Relaxed structures from a DFT study of the aqueous oxidation of the Si-Si bond of Si(OH)3-SiH2SiH3 (a cluster model of silicon) by HO2⁻; 3 further explicit waters, multistep oxidation

They can include metastable forms and fragments. Learned potentials proposed many of the starting structures.

The reactants' complex (15 H, 8 O and 3 Si atoms, charge -1, singlet), relaxed in B3LYP-D4 in a continuum of water:
26
pbc="F F F"
O -1.966 1.771 0.737
Si -1.119 0.372 1.02
O -1.997 -0.311 2.265
O -1.023 -0.536 -0.296
Si 1.039 0.843 1.829
Si 2.165 -1.169 2.268
O -2.082 1.868 -2.039
O -2.308 0.469 -2.324
O 0.454 2.026 -2.863
O -0.632 -3.169 0.013
O 1.198 -0.325 -1.737
H -2.05 1.98 -0.223
H -1.648 -1.131 2.647
H -1.144 2.01 -2.365
H 1.832 1.617 0.832
H 1.016 1.645 3.088
H 3.549 -0.957 2.774
H 2.252 -2 1.037
H 1.424 -1.955 3.292
H -1.84 0.012 -1.543
H 0.803 1.176 -2.48
H 0.954 2.728 -2.421
H -0.776 -2.189 -0.1
H 0.324 -3.259 0.138
H 0.371 -0.454 -1.185
H 1.205 -1.064 -2.364

The products' complex (15 H, 8 O and 3 Si atoms, charge -1, singlet), relaxed in B3LYP-D4 in a continuum of water:
26
pbc="F F F"
O 1.408 1.654 -1.924
Si 1.105 0.868 -0.502
O -0.373 1.043 0.058
O 2.297 1.43 0.486
Si 0.601 -2.174 -0.765
Si -0.89 -2.311 1.048
O 1.415 -0.744 -0.794
O -0.47 0.696 -3.727
O -0.882 1.299 2.582
O -2.243 0.48 -1.665
O 1.756 0.983 3.14
H 0.811 1.372 -2.657
H -0.202 -0.19 -4.013
H 2.168 1.28 1.455
H -0.135 -2.375 -2.045
H 1.611 -3.261 -0.658
H -0.261 -1.773 2.283
H -2.161 -1.583 0.8
H -1.231 -3.741 1.295
H -1.178 0.542 -3.048
H -1.183 2.209 2.715
H -0.711 1.214 1.582
H -1.549 0.677 -0.95
H -2.556 -0.417 -1.477
H 2.078 1.691 3.718
H 0.776 1.134 3.062

An intermediate (15 H, 8 O and 3 Si atoms, charge -1, singlet), relaxed in B3LYP-D4 in a continuum of water:
26
pbc="F F F"
O -2.708 -1.413 -0.682
Si -1.644 -0.038 -0.536
O -0.323 -0.75 -1.352
O -2.602 0.919 -1.545
Si -1.726 -0.363 1.82
Si -0.313 -2.163 2.344
O -0.6 1.411 -0.084
O -0.313 2.371 -1.159
O 1.782 1.302 1.196
O 3.632 0.984 -0.778
O 1.492 0.876 -2.54
H -3.077 -1.543 -1.569
H -0.529 -1.624 -1.712
H -2.167 1.769 -1.731
H -1.295 0.772 2.686
H -3.098 -0.731 2.281
H -0.393 -2.6 3.767
H 1.105 -1.785 2.081
H -0.617 -3.35 1.498
H 0.402 1.919 -1.686
H 0.893 1.294 0.749
H 1.776 0.53 1.782
H 3.01 1.069 -0.01
H 4.071 0.13 -0.654
H 2.307 0.87 -1.986
H 0.933 0.146 -2.18
